Simulation summary

Calculations on a C atom (in CO; bonded to O, and to 3 Rh of the surface; one of 2 alike) of the adsorbed product of the step Co(C5H5)(CO)* → Co(C5H5)* + CO* (earlier: CoCp(CO)2 dissociates at its bond to CO) on adsorbate-free Rh (111) facet (θ = 1.01 nm⁻²) with r²SCAN on r²SCAN+rVV10 geometries (remark: may be in another magnetic state; the product may have lower forms) yield a Bader charge of C (ground state) of 0.75 e, a Bader charge of C (with the core hole, counting its charge) of 0.05 e and an adsorbate's gain of Bader electrons with the core hole (which overstates the charge transfer) of 1.17. Calculations on a C atom (in C4H10AlO; bonded to H, O and 2 C) of the adsorbed product of the step O-H* + AlMe2(OiPr) → O-AlMe(OiPr)* + CH4 on hydroxylated hexagonal La2O3(0001) surface at a coverage of 10.0 OH nm⁻² (θ = 0.83 nm⁻²) with r²SCAN on r²SCAN+rVV10 geometries (remark: one of several forms of this termination; the surface is metastable, as it has a lower form; the product may have lower forms) yield a Bader charge of C (ground state) of 0.59 e. With r²SCAN, we obtain for O_i-Sc_Si in 4H-SiC (4H polytype, charge -3, on the Si site with 4 C at 1.88 to 1.89 Å, atom: C with 3 Si at 1.79 to 1.86 Å and 1 Sc at 2.17 Å, 2.2 Å from the defect) a Bader charge of C (ground state) of -2.64 e and a change in the Bader charge of C (from the perfect crystal) of 0.09 e. With r²SCAN on r²SCAN+rVV10 geometries, we obtain for a C atom (in C3H9AlN; bonded to 3 H and N; one of 3 alike) of reacted AlH3(NMe3) (split into C3H11AlN (on Ir and O) and H (on Ir)) on (2×2) phase of fcc-site O on Ir(111) at 1/4 ML coverage (θ = 0.98 nm⁻²) (remark: other products may be lower; the hole is probably overscreened in this small cell) a Bader charge of C (with the core hole, counting its charge) of -0.82 e and an adsorbate's gain of Bader electrons with the core hole (which overstates the charge transfer) of 0.36. Calculations on a C atom (in C10H10LaO3; bonded to H, 2 C and La; C-C 1.42 to 1.51 Å, C-La 2.68 Å) of the adsorbed product of the step O-La(C5H5)2* + O3 → O-La(C5H5)(C5H5O3)* (earlier: LaCp3 binds at O-H and loses Cp as CpH) on low-cristobalite SiO2 (101) facet terminated by single silanols at 4.9/nm² (θ = 0.61 nm⁻²) with r²SCAN on r²SCAN+rVV10 geometries (remark: the product may have lower forms) yield a Bader charge of C (ground state) of -0.20 e, a Bader charge of C (with the core hole, counting its charge) of -1.22 e and an adsorbate's gain of Bader electrons with the core hole (which overstates the charge transfer) of 0.12. With r²SCAN on r²SCAN+rVV10 geometries, we obtain for a C atom (bonded to O and Co; one of 2 alike) of intact adsorbed CoCp(CO)2 on bare Ge(100) in the p(2×2) buckled-dimer reconstruction (θ = 0.78 nm⁻²) (remark: less sure, as electrons probably drifted into a level that the hole pulls down) a Bader charge of C (with the core hole, counting its charge) of 0.35 e and an adsorbate's gain of Bader electrons with the core hole (which overstates the charge transfer) of 0.57. Calculations on a C atom (bonded to H, 2 C and Zr; one of 5 alike) of intact adsorbed ZrCp(NMe2)3 on clean (001)-oriented C54 TiSi2 surface (θ = 0.64 nm⁻²) with r²SCAN on r²SCAN+rVV10 geometries (remark: the thin slab distorts; the surface is metastable, as it has a lower form; at best metastable, as a reacted form is lower) yield a Bader charge of C (ground state) of -0.09 e and a range of the initial-state C 1s shifts over the like atoms (highest less lowest) of 0.06 eV. Calculations on a C atom (bonded to H and 2 C, and to Ni of the surface; one of 2 alike) of adsorbed MgCp2 (with a ligand detached from its metal) on bare (010) surface of NiSi (space group Pnma, b < a and b < c) (θ = 0.89 nm⁻²) with r²SCAN on r²SCAN+rVV10 geometries (remark: the thin slab distorts; the surface is metastable, as it has a lower form; partly dissociated, with a bond stretched by over 18%; at best metastable, as a reacted form is lower) yield a Bader charge of C (ground state) of -0.07 e, a Bader charge of C (with the core hole, counting its charge) of -1.24 e, an adsorbate's gain of Bader electrons with the core hole (which overstates the charge transfer) of 0.75 and a range of the initial-state C 1s shifts over the like atoms (highest less lowest) of 0.19 eV.